{"compound": "TiSi", "space_group": "P4/mmm", "system": "cell parameters taken from TiAl", "method": "MS2", "density of states within about 0.2 eV of the Fermi energy [states/eV per atom]": 0.543}